DFT results

According to r2SCAN meta-GGA, Ba2La3Si3O12F [P63/m] (at 300 K) has a lattice thermal conductivity along the a axis of 2.6 W/mK, a lattice thermal conductivity κ_l in the b direction of 2.6 W/mK and a phonon thermal conductivity parallel to c of 2.6 W/mK.
At the HSE06 + SOC level, ordered BaTe0.5Se1.5 [Immm] shows an undoped Seebeck coefficient at 300 K in the density-of-states scattering model of -4 uV/K, an undoped Seebeck coefficient at 600 K in the density-of-states scattering model of -12 uV/K and an undoped Seebeck coefficient at 900 K in the density-of-states scattering model of -32 uV/K.